an O vacancy with added 2 F near the interface of SiO2 on Si0.75Ge0.25(110) strained to Si, 0.3 Å into the amorphous SiO2 from interface 1
functional: r2SCAN
remark: one site in one model; not checked against measurements
binding energy (positive if bound) relative to 2 separate atoms of interstitial F 5.9 Å into the amorphous SiO2 (Fermi level at the VBM of Si0.75Ge0.25): 3.99 eV
binding energy (positive if bound) relative to 2 separate atoms of interstitial F 5.9 Å into the amorphous SiO2 (Fermi level at mid-gap of Si0.75Ge0.25): 3.44 eV
binding energy (positive if bound) relative to 2 separate atoms of interstitial F 5.9 Å into the amorphous SiO2 (Fermi level at the CBM of Si0.75Ge0.25): 2.89 eV